1. C16H18OS (space group P-1): r2SCAN+rVV10 mean Bader charge (C) -0.05 e, mean Bader charge (H) 0.05 e, mean Bader charge (O) -1.34 e, mean Bader charge (S) 1.25 e
2. ordered NbGa0.5Al0.5 (space group P21/m, #11): r2SCAN mean Bader charge (Nb) 0.57 e, mean Bader charge (Ga) -1.55 e, mean Bader charge (Al) 0.41 e
3. Ca2NiIn2 (space group C2/m, #12): r2SCAN mean Bader charge (Ca) 1.35 e, mean Bader charge (Ni) -0.96 e, mean Bader charge (In) -0.86 e
4. CaAuGa2 (space group Cmcm, #63): r2SCAN mean Bader charge (Ca) 1.39 e, mean Bader charge (Au) -1.29 e, mean Bader charge (Ga) -0.05 e
5. Ti3Fe2Rh (space group P4/mmm): r2SCAN mean Bader charge (Ti) 1.30 e, mean Bader charge (Fe) -1.23 e, mean Bader charge (Rh) -1.44 e
6. Tl3Cd2SnF9 (space group P-3m1, #164): r2SCAN mean Bader charge (Tl) 0.87 e, mean Bader charge (Cd) 1.48 e, mean Bader charge (Sn) 1.70 e, mean Bader charge (F) -0.81 e
7. V5Fe2 (space group C2/m, #12): r2SCAN mean Bader charge (V) 0.39 e, mean Bader charge (Fe) -0.98 e
8. Ca2Cu2Zn3 (space group C2/m, #12): r2SCAN mean Bader charge (Ca) 1.33 e, mean Bader charge (Cu) -0.74 e, mean Bader charge (Zn) -0.40 e
9. MgMnSc4S8 (space group R3m, #160): r2SCAN mean Bader charge (Mg) 1.68 e, mean Bader charge (Mn) 1.31 e, mean Bader charge (Sc) 1.89 e, mean Bader charge (S) -1.32 e
10. SrSnSb (space group P4/nmm, #129): r2SCAN+rVV10 mean Bader charge (Sr) 1.41 e, mean Bader charge (Sn) -0.10 e, mean Bader charge (Sb) -1.31 e
11. Sr2GaSn3 (space group Pmm2): r2SCAN mean Bader charge (Sr) 1.39 e, mean Bader charge (Ga) -0.52 e, mean Bader charge (Sn) -0.75 e
12. Cu2HgGeSeS3 (space group Cm): r2SCAN mean Bader charge (Cu) 0.52 e, mean Bader charge (Hg) 0.54 e, mean Bader charge (Ge) 1.25 e, mean Bader charge (Se) -0.56 e, mean Bader charge (S) -0.76 e